First-principles data

We ran SG4 on orthorhombic Ti2TaVGe2 (space group #71) and found that its cell volume per atom is 15.6 A^3/atom.
We ran HSE06 on tetragonal LaNi2S4 (space group #88) (FM) and found that its maximum site-projected spin moment is 0.547 μB.
We ran PET-OMAD-S (machine-learned potential) on trigonal Zn7PbSe7Te (space group #156) and found that its formation energy per atom is -0.56 eV/atom.
We ran r2SCAN on VTaSi (space group I4/mmm) and found that its cell volume per atom is 15.6 A^3/atom.